## methylated amorphous SiO₂ as a model for SiOCH, with 2.8 Si–CH₃ nm⁻² and 1.4 OH nm⁻², MoCl5 adsorbed on a full inhibitor layer of butylphosphonic acid (bound by BuPO3H2 + OH* → PC4H10O3* + H2O; 0.7 per nm²), supercell area of 1.45 nm²
rev-vdW-DF2//r2SCAN+rVV10 results
remark: not checked against measurements; one patch of a glass that a learned potential made; the slab may have a lower form
molecular adsorption energy (negative if bound): -1.30 eV

## clean Ru(0001), Hf(NO3)4 adsorbed on a full inhibitor layer of (dimethylamino)trimethylsilane (bound by SiMe3(NMe2) → SiC5H14N* + ½ H2; 1.9 per nm²), supercell area of 1.57 nm²
rev-vdW-DF2//r2SCAN+rVV10 results
remark: not checked against measurements; it binds more strongly between the inhibitors; the adsorbed precursor is ionized, so this holds only at about one per cell
molecular adsorption energy (negative if bound): -0.41 eV

## bare W(110), ethanethiol adsorbed, 1.13 nm² cell
r2SCAN+rVV10 results
molecular adsorption energy (negative if bound): -2.02 eV

## amorphous Si₃N₄ with 4.3×10¹⁴ cm⁻² NH₂ and 4.3×10¹⁴ cm⁻² NH, bis(ethylcyclopentadienyl)ruthenium adsorbed on a full inhibitor layer of pivalic acid (bound by tBuCOOH + NH2* → C5H9O2* + NH3; 3.4 per nm²), supercell area of 1.16 nm²
r2SCAN+rVV10 results
remark: not checked against measurements; one patch of a glass that a learned potential made; the slab has a lower form
molecular adsorption energy (negative if bound): -0.64 eV

## bare TiN(100), MoCl5 adsorbed on a full inhibitor layer of pyridine (bound by pyridine → C5H4N* + ½ H2; 4.5 per nm²), 1.78 nm² cell
rev-vdW-DF2//r2SCAN+rVV10 results
remark: not checked against measurements; its electronic state is in doubt; the adsorbed precursor is ionized, so this holds only at about one per cell
molecular adsorption energy (negative if bound): -1.96 eV

## amorphous HfO2 with 6.7 OH per nm², HfCl4 adsorbed on a full inhibitor layer of butanethiol (bound by BuSH + OH* → C4H9S* + H2O; 3.3 per nm²), less one molecule per cell,, 1.19 nm² cell
ωB97M-V//r2SCAN+rVV10 results
remark: not checked against measurements; one patch of a glass that a learned potential made
molecular adsorption energy (negative if bound): -1.79 eV

## amorphous Al2O3 with 7.2 OH per nm², SiH3Cl adsorbed, 1.11 nm² cell
HSE06-D3(BJ)//r2SCAN+rVV10 results
remark: not checked against measurements; includes a surface proton's move; one patch of a glass that a learned potential made; the slab has a lower form
molecular adsorption energy (negative if bound): -1.17 eV